Compound	Case	Method	Remark	Energy relative to the same capacitor with the film in the polar phase [meV per formula unit]
a shorted capacitor of monoclinic (P21/c) Hf0.5Zr0.5O2 (001) between Ir(110) electrodes	8 cation planes thick, ordered alloy, clamped to the polar phase's lattice, twofold axis a along the polar phase's long axis, fcc Ir strained to fit the film, abrupt single-domain model	PBEsol with a finer k-mesh on r2SCAN+rVV10 geometries	not checked against measurements	-32